First-principles data

Formula; Method; Remark; Reaction energy with each species adsorbed separately [eV]
*NHN → *N₂ + *H over Rh(211); RPBE//rev-vdW-DF2; not checked against measurements; -1.15